First-principles data

We ran r²SCAN on the (43-73) twin-matrix interface in HCP ruthenium (remark: this method missed its lab check; a lower structure may exist) and found that its grain-boundary energy γGB is 2.023 J/m^2 and its Vxs/A is 0.23 Å.

We ran GGA-PBEsol on the Σ11 (332)[1-10] symmetric tilt grain boundary in fcc Cu (remark: the same calculation in r2SCAN missed its lab check) and found that its grain-boundary energy, γGB is 0.807 J/m^2.

We ran r²SCAN on the Σ9 (111)/(-1-15)[1-10] asymmetric tilt grain boundary in bcc Ta (remark: this method missed its lab check; may depend on the cell's size) and found that its grain-boundary energy γGB is 1.401 J/m^2 and its Vxs/A is 0.21 Å.

We ran RPBE on the Σ61 (11 1 0)[001] symmetric tilt grain boundary in bcc W (remark: the same calculation in r2SCAN missed its lab check) and found that its grain-boundary energy, γGB is 1.614 J/m^2.

We ran RPBE on fcc rhodium bicrystal with a Σ3 [1-10] asymmetric tilt boundary joining (11-1) and (-1-15) planes (remark: the same calculation in r2SCAN missed its lab check) and found that its grain-boundary energy, γGB is 1.141 J/m^2.

When the diamond-cubic Ge Σ3 (55-1)/(117)[1-10] ATGB is calculated with r²SCAN (remark: not checked against measurements; may depend on the cell's size), the grain-boundary energy, γGB is 0.462 J/m^2 and the boundary excess volume Vxs per unit area is 0.10 Å.

When the asymmetric 27.8° grain boundary (2 -8 7)/(-10 4 1) (Σ13) in CsCl-type RhAl is calculated with RPBE (remark: not checked against measurements; a lower structure may exist), the grain-boundary energy γGB is 1.52 J/m^2.

When the Σ65 (970)[001] symmetric tilt grain boundary in bcc Mo is calculated with RPBE (remark: the same calculation in r2SCAN missed its lab check), the grain-boundary energy, γGB is 1.378 J/m^2.

When the Σ15 (5-12)[11-2] symmetric tilt grain boundary in CsCl-type IrAl is calculated with r²SCAN (remark: not checked against measurements), the grain-boundary energy γGB is 1.576 J/m^2 and the Vxs/A is 0.51 Å.

We ran GGA-PBEsol on the Σ9 (5 5 11)/(1 1 13)[1-10] asymmetric tilt grain boundary in diamond-cubic Si (remark: not checked against measurements; a lower structure may exist) and found that its grain-boundary energy, γGB is 0.726 J/m^2.

When the Σ13 (510)[001] symmetric tilt grain boundary in diamond-cubic C is calculated with r²SCAN (remark: not checked against measurements; a lower structure may exist), the grain-boundary energy, γGB is 4.124 J/m^2 and the boundary excess volume Vxs per unit area is 0.25 Å.

When the Σ57 (445)[1-10] symmetric tilt grain boundary in fcc Ir is calculated with RPBE (remark: the same calculation in r2SCAN missed its lab check), the grain-boundary energy, γGB is 1.299 J/m^2.

When the (20-21) twin boundary in WC-type TaN is calculated with r²SCAN (remark: not checked against measurements; a lower structure may exist), the grain-boundary energy γGB is 2.651 J/m^2 and the Vxs/A is 0.70 Å.